Simulation summary

r²SCAN run on amorphous indium zinc oxide with an atomic In:Zn ratio of 5:1, In atom (bonded to 6 O at 2.12 to 2.37 Å) (the lower in coupling of 2 such), defect-free, quenched sample 4 (remark: such values missed their lab check, which had only other elements; a learned potential made the glass) finished: ¹¹⁵In NMR quadrupolar coupling parameter C_Q = -182 MHz, asymmetry parameter of the nuclear quadrupole interaction = 0.85
HSE06 on r2SCAN geometries run on amorphous indium gallium oxide with an atomic In:Ga ratio of 3:1, In atom (bonded to 5 O at 2.07 to 2.19 Å), defect-free, quenched sample 7 (remark: such values missed their lab check, which had only other elements; a learned potential made the glass) finished: ¹¹⁵In NMR quadrupolar coupling parameter C_Q = 371 MHz
HSE06 on r2SCAN geometries run on amorphous indium gallium oxide with an atomic In:Ga ratio of 2:1, In atom (bonded to 6 O; 3.81 Å from the defect) at an O vacancy (charge +2; the missing O was bonded to 4 In; nearest metals In at 2.2 Å, In at 2.4 Å, In at 2.6 Å, In at 2.7 Å and In at 3.5 Å) (remark: such values missed their lab check, which had only other elements; a learned potential made the glass) finished: ¹¹⁵In NMR quadrupolar coupling parameter C_Q = 218 MHz
r²SCAN run on amorphous indium zinc oxide with an atomic In:Zn ratio of 2:1, In atom (bonded to 5 O; 3.36 Å from the defect) at an O vacancy (charge 0; the missing O was bonded to 3 In; nearest metals In at 1.3 Å, In at 1.7 Å, In at 3.4 Å, Zn at 3.5 Å and In at 3.5 Å) (remark: such values missed their lab check, which had only other elements; a learned potential made the glass; the structure isn't a minimum in HSE06; it may ionize in a larger cell; includes a lasting rearrangement of the glass) finished: ¹¹⁵In NMR quadrupolar coupling parameter C_Q = -202 MHz, asymmetry parameter of the nuclear quadrupole interaction = 0.61
r²SCAN run on amorphous indium zinc oxide with an atomic In:Zn ratio of 1:2, In atom (bonded to 5 O at 2.05 to 2.39 Å), defect-free, quenched sample 6 (remark: such values missed their lab check, which had only other elements; a learned potential made the glass) finished: ¹¹⁵In NMR quadrupolar coupling parameter C_Q = 254 MHz, asymmetry parameter of the nuclear quadrupole interaction = 0.56
HSE06 on r2SCAN geometries run on amorphous phase of In-Ga-Zn-O with 4:1:1 cation stoichiometry, In atom (bonded to 6 O; to 5 O without the defect; 3.70 Å from the defect) at an O vacancy (charge 0; the missing O was bonded to 4 In; nearest metals In at 1.8 Å, In at 2.1 Å, In at 2.2 Å, In at 2.8 Å and In at 3.5 Å) (remark: such values missed their lab check, which had only other elements; a learned potential made the glass; includes a lasting rearrangement of the glass) finished: ¹¹⁵In NMR quadrupolar coupling parameter C_Q = 133 MHz
r²SCAN run on amorphous phase of In-Ga-Zn-O with 2:3:1 cation stoichiometry, In atom (bonded to 5 O; to 6 O without the defect; 2.81 Å from the defect) at an O vacancy holding one H (charge -1; as H on metal; the missing O was bonded to 1 In, 2 Ga and 1 Zn; nearest metals Ga at 1.6 Å, Ga at 1.8 Å, Zn at 2.5 Å, In at 2.8 Å and Ga at 3.3 Å) (remark: such values missed their lab check, which had only other elements; a learned potential made the glass; metals trap two of the electrons, and in HSE06 such forms are almost never as stable as charge +1) finished: ¹¹⁵In NMR quadrupolar coupling parameter C_Q = 231 MHz, asymmetry parameter of the nuclear quadrupole interaction = 0.41
HSE06 on r2SCAN geometries run on amorphous phase of In-Ga-Zn-O with 2:1:2 cation stoichiometry, In atom (bonded to 5 O; to 4 O without the defect; 2.66 Å from the defect) at interstitial H (charge -1; as a hydroxyl; nearest metals Zn at 2.5 Å, In at 2.7 Å, In at 2.8 Å, In at 3.0 Å and Zn at 3.1 Å) (remark: such values missed their lab check, which had only other elements; a learned potential made the glass; metals trap two of the electrons, and in HSE06 such forms are almost never as stable as charge +1; includes a lasting rearrangement of the glass) finished: ¹¹⁵In NMR quadrupolar coupling parameter C_Q = 220 MHz
LAK on r2SCAN geometries run on amorphous In-Ga-Zn oxide (In:Ga:Zn = 3:1:1), In atom (bonded to 5 O; 2.58 Å from the defect) at an O vacancy holding one H (charge -1; as H on metal; the missing O was bonded to 3 In and 1 Ga; nearest metals Ga at 1.6 Å, In at 1.8 Å, In at 2.3 Å, In at 2.7 Å and In at 3.4 Å) (remark: such values missed their lab check, which had only other elements; a learned potential made the glass; metals trap two of the electrons, and in HSE06 such forms are almost never as stable as charge +1) finished: ¹¹⁵In NMR quadrupolar coupling parameter C_Q = -107 MHz
HSE06 on r2SCAN geometries run on amorphous phase of In-Ga-Zn-O with 3:2:1 cation stoichiometry, In atom (bonded to 6 O at 2.07 to 2.33 Å), defect-free, quenched sample 6 (remark: such values missed their lab check, which had only other elements; a learned potential made the glass) finished: ¹¹⁵In NMR quadrupolar coupling parameter C_Q = 187 MHz
r²SCAN run on amorphous phase of In-Ga-Zn-O with 2:1:3 cation stoichiometry, In atom (bonded to 6 O at 2.09 to 2.52 Å), defect-free, quenched sample 3 (remark: such values missed their lab check, which had only other elements; a learned potential made the glass) finished: ¹¹⁵In NMR quadrupolar coupling parameter C_Q = 211 MHz, asymmetry parameter of the nuclear quadrupole interaction = 0.60
LAK on r2SCAN geometries run on amorphous In-Ga-Zn oxide (In:Ga:Zn = 5:1:6), In atom (bonded to 5 O; 2.61 Å from the defect) at an O vacancy with one H 2.5 Å away (charge -1; as H on metal; the missing O was bonded to 2 In and 2 Zn; the metals nearest to the vacant site are In at 1.6 Å, In at 1.9 Å, In at 2.5 Å, Zn at 2.5 Å and Zn at 2.8 Å) (remark: such values missed their lab check, which had only other elements; a learned potential made the glass; it may ionize in a larger cell; metals trap two of the electrons, and in HSE06 such forms are almost never as stable as charge +1; includes a lasting rearrangement of the glass) finished: ¹¹⁵In NMR quadrupolar coupling parameter C_Q = -160 MHz
HSE06 on r2SCAN geometries run on amorphous In-Ga oxide (In:Ga = 1:2), In atom (bonded to 6 O; to 5 O without the defect; 3.98 Å from the defect) at an O vacancy (charge +2; the missing O was bonded to 1 In and 2 Ga; nearest metals In at 2.1 Å, Ga at 2.2 Å, Ga at 2.4 Å, Ga at 3.0 Å and Ga at 3.7 Å) (remark: such values missed their lab check, which had only other elements; a learned potential made the glass; includes a lasting rearrangement of the glass) finished: ¹¹⁵In NMR quadrupolar coupling parameter C_Q = -212 MHz
HSE06 on r2SCAN geometries run on glassy In2O3, In atom (bonded to 5 O at 2.05 to 2.25 Å), defect-free, quenched sample 7 (remark: such values missed their lab check, which had only other elements; a learned potential made the glass; the sign means little, as η is near 1) finished: ¹¹⁵In NMR quadrupolar coupling parameter C_Q = -220 MHz
HSE06 on r2SCAN geometries run on amorphous In-Ga-Zn oxide (In:Ga:Zn = 10:1:1), In atom (bonded to 6 O; 3.81 Å from the defect) at interstitial H (charge +1; as a hydroxyl; nearest metals In at 2.4 Å, In at 2.6 Å, In at 2.7 Å, In at 2.8 Å and In at 3.1 Å) (remark: such values missed their lab check, which had only other elements; a learned potential made the glass; the sign means little, as η is near 1) finished: ¹¹⁵In NMR quadrupolar coupling parameter C_Q = 223 MHz
HSE06 on r2SCAN geometries run on amorphous indium gallium oxide with an atomic In:Ga ratio of 1:5, In atom (neighbours O at 2.15, 2.18, 2.18 and 2.25 Å; H at 1.68 Å; nearest metal Ga at 2.84 Å; 1.68 Å from the defect) at an O vacancy holding one H (charge -1; as H on metal; the missing O was bonded to 1 In and 2 Ga; nearest metals Ga at 1.4 Å, Ga at 1.6 Å, In at 2.4 Å, Ga at 2.8 Å and Ga at 3.4 Å) (remark: such values missed their lab check, which had only other elements; a learned potential made the glass; metals trap two of the electrons, and in HSE06 such forms are almost never as stable as charge +1) finished: ¹¹⁵In NMR quadrupolar coupling parameter C_Q = -432 MHz, asymmetry parameter of the nuclear quadrupole interaction = 0.30
HSE06 on r2SCAN geometries run on amorphous phase of In-Ga-Zn-O with 5:1:3 cation stoichiometry, In atom (bonded to 5 O at 2.08 to 2.22 Å), defect-free, quenched sample 6 (remark: such values missed their lab check, which had only other elements; a learned potential made the glass) finished: ¹¹⁵In NMR quadrupolar coupling parameter C_Q = 113 MHz
LAK on r2SCAN geometries run on amorphous phase of In-Ga-Zn-O with 2:1:1 cation stoichiometry, In atom (bonded to 6 O; to 7 O without the defect; 2.37 Å from the defect) at an O vacancy with one H 3.4 Å away (charge -1; as H on metal; the missing O was bonded to 3 In and 1 Zn; the metals nearest to the vacant site are Ga at 1.6 Å, In at 1.7 Å, In at 2.4 Å, Zn at 3.0 Å and In at 3.6 Å) (remark: such values missed their lab check, which had only other elements; a learned potential made the glass; metals trap two of the electrons, and in HSE06 such forms are almost never as stable as charge +1) finished: ¹¹⁵In NMR quadrupolar coupling parameter C_Q = 175 MHz